Simulation summary

Calculations on ScAsTe [P4/nmm] with DFT (PBEsol) (remark: without LO-TO splitting) yield a maximum zone-center phonon frequency (no LO-TO splitting) of 232 cm⁻¹.
Calculations on monoclinic CsKAgSb [P2$_{1}$/m, #11] with r2SCAN meta-GGA yield a m$_{e}$* of 0.38 m₀.
Calculations on orthorhombic GaAl$_{3}$N$_{3}$As [Amm2, #38] with r2SCAN meta-GGA yield an E$_{f}$ of -0.85 eV atom⁻¹.
With MACE-MPA-0 (machine-learned potential), we obtain for tetragonal Ca$_{2}$In$_{2}$O$_{5}$ [I$\bar{4}$2m, #121] a softest optical mode frequency at q = 0 (negative if unstable) of 127.8 cm⁻¹.